α-quartz SiO2(0001) with 9.7 geminal silanols per nm², then modified (OH replaced by Cl: 0.7 per nm²), recoil ejection of Cl from the surface, outermost Cl atom with 1 Cl-Si bond to the surface, recoil along the outward surface normal, 1.44 nm² cell, 0 K
functional: RPBE on r2SCAN geometries
remark: not checked against measurements
ΔE for removal of neutral Cl to infinity (all atoms frozen): 4.69 eV

Si(100)(2×1) with H–Si–Si–H dimers after replacement of H by Cl to a coverage of 5.1 × 10¹⁴ atoms/cm², recoil ejection of SiCl from the surface, recoil group: whole SiCl, direction: outward normal, Si-Si bonds to surface: 3, depth of group's Si below highest atom: 1.93 Å, cell: 1.18 nm², temperature: 0 K
functional: RPBE on r2SCAN geometries
remark: the same calculation in r2SCAN missed its lab check on differences between elements' cohesive energies
E_removal (neutral SiCl to infinite separation, unrelaxed): 5.43 eV